crystal	method	remark	result
β-Ga2O3/β-Al0.75In0.25GaO3 on β-Al0.75In0.25GaO3(001)	a dielectric-dependent hybrid+SOC	-	CBO (second layer relative to the first layer) 0.428 eV; calculated band gap Eg of the first layer 5.039 eV; calculated band gap Eg of the second layer 5.496 eV
hexagonal Hf(10-11) contact on hexagonal SrP(10-10)	r²SCAN+rVV10 with HSE06 band edges	this method failed a lab check: a barrier's change between two metals on one substrate	n-type barrier height 0.14 eV; p-type barrier height 0.99 eV
hexagonal Hf(10-11) deposited on orthorhombic LaOS(201)	r²SCAN+rVV10	-	shortest distance across the interface 2.09 Å; interfacial dipole 1.33 eV
largely disordered CuMg on a HfO₂ substrate, with 7 O/nm² at the interface	r²SCAN	a learned potential made the glass; this method failed its lab check	gate electrode EWF 3.687 eV